Simulation summary

Si$_{3}$N$_{4}$/GaN (polar faces), N vacancy (charge 0; spin moment 1 μB; 6.0 Å into the GaN from the interface at the N face (000-1) of GaN; nearest its centre are Ga at 1.8 Å, Ga at 1.9 Å and Ga at 1.9 Å) in a stack | PBEsol on HSE06 geometries (remark: atoms' shifts narrowly missed their lab check; one small model of the interface) | mean initial-state N 1s core-electron binding energy shift (ΔCEBE) induced by the defect on 3 atoms lying 3.2 Å from its centre, the lower in value of 2 classes at that radius: -0.04 eV | initial-state ΔBE(N 1s) due to the defect (avg. of 4 atoms, higher ΔBE of 2 site types 3.2 Å from defect center): 0.03 eV
pseudomorphic Al0.25Ga0.75N on GaN(0001), N vacancy (charge 0; spin moment 1 μB; 6.1 Å into the Al0.25Ga0.75N from the interface at the Ga face (0001) of GaN; nearest its centre are Ga at 1.9 Å, Ga at 1.9 Å and Ga at 1.9 Å) in a stack | PBEsol on HSE06 geometries (remark: atoms' shifts narrowly missed their lab check; one small model of the interface; the alloy is an ordered stand-in) | initial-state N 1s binding-energy shift caused by the defect (mean over 2 atoms 3.1 Å from the defect's centre, the highest in value of 3 sorts there): 0.15 eV | defect-induced Ga 2p core-level binding-energy shift without final-state effects, for an individual atom 3.2 Å from the defect centre: 0.02 eV | defect-induced initial-state N 1s binding-energy shift averaged over 2 atoms 3.2 Å from the defect center: -0.01 eV | initial-state contribution to the defect-induced N 1s binding-energy shift ΔE$_{B}$ of an individual atom 3.3 Å from the defect center (algebraically lower of 2 distinct shifts at that distance): -0.13 eV | initial-state ΔBE(N 1s) due to the defect (avg. of 2 atoms, higher ΔBE of 2 site types 3.3 Å from defect center): -0.01 eV
amorphous SiO2 between TiN(001) electrodes with 1.7 more O per nm², Ti vacancy (in the electrode's outer plane; nearest its centre are N at 2.1 Å, N at 2.2 Å and N at 2.2 Å) in a stack | PBEsol on r²SCAN geometries (remark: atoms' shifts narrowly missed their lab check; one small model of the interface) | defect-induced N 1s core-level binding-energy shift without final-state effects, for an individual atom 2.1 Å from the defect centre: -0.65 eV | defect-induced initial-state N 1s binding-energy shift averaged over 2 atoms 2.2 Å from the defect center: -0.59 eV | defect-induced initial-state N 1s binding-energy shift averaged over 2 atoms 2.3 Å from the defect center: -0.53 eV | defect-induced initial-state Ti 2p binding-energy shift averaged over 3 atoms 2.8 Å from the defect center: 0.11 eV | mean initial-state Ti 2p core-electron binding energy shift (ΔCEBE) induced by the defect on 3 atoms lying 2.9 Å from its centre, the lower in value of 2 classes at that radius: 0.07 eV | defect-induced initial-state Ti 2p binding-energy shift for one atom 2.9 Å from the defect center (higher-valued of 2 site types at that distance): 0.11 eV
SiO$_{2}$ over Si$_{3}$N$_{4}$, interstitial Si (charge -2; 5.8 Å into the amorphous Si3N4 from the interface; nearest its centre are Si at 0.0 Å, H at 1.4 Å and N at 1.7 Å) in a stack | PBEsol on HSE06 geometries (remark: atoms' shifts narrowly missed their lab check; one small model of the interface; includes a wider rearrangement of the stack; a bond of the stack has broken) | initial-state contribution to the defect-induced N 1s binding-energy shift ΔE$_{B}$ of an individual atom 3.6 Å from the defect center (algebraically lower of 2 distinct shifts at that distance): -1.05 eV | defect-induced initial-state N 1s binding-energy shift for one atom 3.6 Å from the defect center (higher-valued of 2 site types at that distance): -0.72 eV
N-incorporated SiO$_{2}$ on Si(001), N dangling bond (backed by two Si) with added F (charge 0; 2.1 Å into the amorphous SiO2 from the interface; nearest its centre are F at 0.7 Å, N at 0.7 Å and Si at 2.1 Å) in a stack | PBEsol on HSE06 geometries (remark: atoms' shifts narrowly missed their lab check; one small model of the interface) | defect-induced N 1s core-level binding-energy shift without final-state effects, for an individual atom 0.7 Å from the defect centre: 2.04 eV | defect-induced initial-state Si 2p binding-energy shift averaged over 2 atoms 2.1 Å from the defect center: 0.18 eV | initial-state contribution to the defect-induced O 1s binding-energy shift ΔE$_{B}$ of an individual atom 2.8 Å from the defect center (algebraically lower of 2 distinct shifts at that distance): 0.00 eV | initial-state ΔBE(O 1s) due to the defect (avg. of 2 atoms, higher ΔBE of 2 site types 2.8 Å from defect center): 0.17 eV | defect-induced O 1s core-level binding-energy shift without final-state effects, for an individual atom 2.9 Å from the defect centre: 0.14 eV | initial-state contribution to the defect-induced O 1s binding-energy shift ΔE$_{B}$ of an individual atom 3.0 Å from the defect center (algebraically lower of 2 distinct shifts at that distance): -0.26 eV
m-HfO$_{2}$(010) with TiN(001) top and bottom electrodes and 7.5 additional O atoms per nm², N vacancy (4.4 Å into the electrode from the electrode's outer plane; nearest its centre are Ti at 2.2 Å, Ti at 2.2 Å and Ti at 2.3 Å) in a stack | PBEsol on r²SCAN geometries (remark: atoms' shifts narrowly missed their lab check; one small model of the interface) | initial-state ΔBE(N 1s) due to the defect (avg. of 4 atoms, higher ΔBE of 2 site types 2.9 Å from defect center): 0.07 eV | defect-induced initial-state N 1s binding-energy shift averaged over 5 atoms 3.0 Å from the defect center: 0.07 eV